DFT results

gas-phase protolysis Ni(CH2CHCH2)Cp + HCOOH → Ni(CH2CHCH2)(HCOO) + CpH
functional: CCSD(T)//ωB97X-D3(BJ)
remark: the same calculation in ωB97M-V missed its lab check on transition metals' reaction enthalpies; a large T1 diagnostic
ΔrH(298 K): 48.0 kJ/mol

gas-phase conversion of Pt(CH3)2(CO)2 to Pt(CH3)Cl(CO)2 via protonolysis by HCl with release of CH4
functional: r2SCAN-D4//ωB97X-D3(BJ)
remark: the same calculation in ωB97M-V missed its lab check on transition metals' reaction enthalpies
ΔrH(298 K): -105.7 kJ/mol

gas-phase reaction MoF6 + cyclo[NHSiH2NHSiH2] → Mo(cyclo[NSiH2NHSiH2])F5 + HF, second reactant: a molecular model of a silazane ring of two Si; surface modeled: silicon nitride
functional: CCSD(T)//ωB97X-D3(BJ)
remark: not checked against measurements; a structure keeps a stray imaginary mode
ΔrH(298 K): -20.0 kJ/mol

gas-phase reaction CH3NCNCH3 → CH3NC + CH3N
functional: r2SCAN+rVV10//PBE0-D3(BJ)
remark: not checked against measurements
ΔrH(298 K): 335.2 kJ/mol

the gas-phase reaction POF3 → PF2O + F
functional: optB88-vdW//PBE0-D3(BJ)
remark: not checked against measurements
ΔrH(298 K): 572.0 kJ/mol

ligand-exchange pathway from AlCl3 + AlH(CH3)2 to AlHCl2 + Al(CH3)2Cl in the gas phase
functional: r2SCAN-D4//ωB97X-D3(BJ)
remark: not checked against measurements
ΔrH(298 K): -26.9 kJ/mol

gas-phase oxidative addition IrCp(CO) + HCl → IrHCpCl(CO)
functional: ωB97M-V//ωB97X-D3(BJ)
remark: this method missed its lab check on transition metals' reaction enthalpies; strong spin-orbit coupling is left out
ΔrH(298 K): -234.9 kJ/mol
ΔG_rxn (100 °C, 1 bar): -175.8 kJ/mol
ΔG_rxn (200 °C, 1 bar): -159.6 kJ/mol
ΔG_rxn (300 °C, 1 bar): -143.5 kJ/mol
ΔG_rxn (400 °C, 1 bar): -127.4 kJ/mol

gas-phase reaction ZnI2 → Zn + I2
functional: ωB97M-V//PBE0-D3(BJ)
remark: not checked against measurements
ΔrH(298 K): 268.7 kJ/mol

gas-phase conversion of HfI4 to Hf(SiH3)I3 via silylation by SiH4 with release of HI
functional: PW6B95-D3(BJ)//ωB97X-D3(BJ)
remark: not checked against measurements
ΔrH(298 K): 189.0 kJ/mol

gas-phase reaction Ta(OMe)5 + H2O → Ta(OH)(OMe)4 + MeOH
functional: CCSD(T)//PBE0-D3(BJ)
remark: not checked against measurements
ΔH_rxn at 298 K: 8.9 kJ/mol

gas-phase reaction CH3C(O)NCH2 → CH2NCO + CH3
functional: PBE0-D3(BJ)
ΔrH(298 K): 269.7 kJ/mol
entropy of reaction at 298 K and 1 bar: 159 J/(mol K)

gas-phase reaction WO2Br2 + SiH4 → WO2HBr + SiH3Br
functional: ωB97M-V//PBE0-D3(BJ)
remark: not checked against measurements
ΔH_rxn at 298 K: 42.2 kJ/mol
reaction Gibbs energy, ΔrG, at T = 298 K and p = 1 bar: 35 kJ/mol
reaction Gibbs energy, ΔrG, at T = 500 K and p = 1 bar: 29 kJ/mol
reaction Gibbs energy, ΔrG, at T = 700 K and p = 1 bar: 23 kJ/mol

the gas-phase reaction AlH2Cp → AlH2 + Cp
functional: ωB97M-V//PBE0-D3(BJ)
remark: not checked against measurements
ΔrH(298 K): 348.6 kJ/mol

the gas-phase ligand exchange CoCl2 + BH3 → CoHCl + BH2Cl
functional: PW6B95-D3(BJ)//ωB97X-D3(BJ)
remark: not checked against measurements
ΔrH(298 K): 55.6 kJ/mol

gas-phase reaction Ta(NEt)Et3 → Ta(NEt)HEt2 + C2H4
functional: ωB97M(2)//PBE0-D3(BJ)
remark: not checked against measurements
ΔH_rxn at 298 K: 118.9 kJ/mol

the gas-phase reaction ZnMe(NHiPr) → ZnMe(NH2) + propene
functional: ωB97M(2)//PBE0-D3(BJ)
remark: not checked against measurements
ΔH_rxn at 298 K: 66.5 kJ/mol

the gas-phase protolysis SiH(CH3)3 + N2H4 → Si(CH3)3(NHNH2) + H2
functional: PW6B95-D3(BJ)//ωB97X-D3(BJ)
ΔrH(298 K): -47.0 kJ/mol

gas-phase reaction In(NMe2)3 + H2O → In(NMe2)2(OH) + HNMe2
functional: ωB97M-V//PBE0-D3(BJ)
remark: not checked against measurements
ΔH_rxn at 298 K: -27.4 kJ/mol
reaction Gibbs energy, ΔrG, at T = 298 K and p = 1 bar: -39 kJ/mol
reaction Gibbs energy, ΔrG, at T = 500 K and p = 1 bar: -48 kJ/mol
reaction Gibbs energy, ΔrG, at T = 700 K and p = 1 bar: -57 kJ/mol

gas-phase reaction SiH2(CH3)2 → Si(CH3)2 + H2
functional: ωB97M(2)//PBE0-D3(BJ)
remark: not checked against measurements
ΔrH(298 K): 235.1 kJ/mol

WOCl4 + SiH4 → WH(SiH3O)Cl4 (addition, gas phase)
functional: r2SCAN-D4//ωB97X-D3(BJ)
remark: not checked against measurements
ΔrH(298 K): 9.9 kJ/mol

gas-phase reaction Al(N(CH3)2)2(Me-amd) → AlH(N(CH3)2)(Me-amd) + CH3NCH2, Me-amd: N,N'-dimethylacetamidinate
functional: PBE0-D3(BJ)
remark: not checked against measurements
ΔrH(298 K): 172.9 kJ/mol
entropy of reaction at 298 K and 1 bar: 177 J/(mol K)

ligand-exchange pathway from SiF4 + SiH2Cl2 to SiClF3 + SiH2ClF in the gas phase
functional: PBE0-D3(BJ)//ωB97X-D3(BJ)
remark: not checked against measurements
ΔrH(298 K): 11.8 kJ/mol

gas-phase reaction CH3CH2OH + Si(OH)(OSiH3)3 → H2O + Si(OSiH3)3(OCH2CH3), second reactant: a molecular model of a lone silanol; surface modeled: silica
functional: PBE0-D3(BJ)//ωB97X-D3(BJ)
remark: not checked against measurements
ΔrH(298 K): -6.9 kJ/mol

gas-phase reaction CH3NHCH2CH2N(CH3)CH3 → CH3N(CH3)CH2CH2NCH2 + H2
functional: rev-vdW-DF2//PBE0-D3(BJ)
remark: not checked against measurements
ΔrH(298 K): 85.6 kJ/mol

gas-phase reaction MoOCl4 + cyclo[OSiH2OSiH2OSiH2OSiH2] → MoO(OSiH2OSiH2OSiH2OSiH2Cl)Cl3, second reactant: a molecular model of a siloxane ring of four Si; surface modeled: silica
functional: PW6B95-D3(BJ)//ωB97X-D3(BJ)
remark: not checked against measurements; the new group bends back onto the metal, which a surface may not allow
ΔrH(298 K): -44.3 kJ/mol

gas-phase reaction AlH2Br → AlH + HBr
functional: ωB97M-V//PBE0-D3(BJ)
remark: this method missed its lab check
ΔrH(298 K): 269.1 kJ/mol

gas-phase reaction Rh(MeCp)(chd) → Rh(chd) + MeCp, chd: 1,3-cyclohexadiene
functional: PBE0-D3(BJ)
remark: not checked against measurements; a structure keeps a stray imaginary mode
ΔrH(298 K): 432.2 kJ/mol
entropy of reaction at 298 K and 1 bar: 222 J/(mol K)

gas-phase reaction Al(N(CH3)2)2(MeCp) → AlH(N(CH3)2)2 + cyclo[C(CH2)CHCHCHCH]
functional: ωB97M(2)//PBE0-D3(BJ)
remark: not checked against measurements
ΔrH(298 K): 169.1 kJ/mol

the gas-phase reaction Ni(Me-amd)2 → Ni(Me-amd) + Me-amd, Me-amd: N,N'-dimethylacetamidinate
functional: CCSD(T)//PBE0-D3(BJ)
remark: not checked against measurements; the program warned about an electronic state
ΔrH(298 K): 407.0 kJ/mol

the gas-phase reaction Ru(MeCp)(dmpd) + NH3 → Ru(MeCp)(NH2) + Hdmpd, dmpd: 2,4-dimethylpentadienyl
functional: r2SCAN-D4//PBE0-D3(BJ)
remark: not checked against measurements
ΔH_rxn at 298 K: 210.6 kJ/mol

protolysis reaction Al(CH3)3(g) + HN(CH3)2(g) → Al(N(CH3)2)(CH3)2(g) + CH4(g)
functional: ωB97M-V//ωB97X-D3(BJ)
ΔrH(298 K): -100.1 kJ/mol
ΔG_rxn (100 °C, 1 bar): -86.0 kJ/mol
ΔG_rxn (200 °C, 1 bar): -82.4 kJ/mol
ΔG_rxn (300 °C, 1 bar): -78.8 kJ/mol
ΔG_rxn (400 °C, 1 bar): -75.2 kJ/mol

gas-phase conversion of TiCl4 to Ti(SiCl3)Cl3 via silylation by Si2Cl6 with release of SiCl4
functional: PBE0-D3(BJ)//ωB97X-D3(BJ)
remark: not checked against measurements
ΔrH(298 K): 68.0 kJ/mol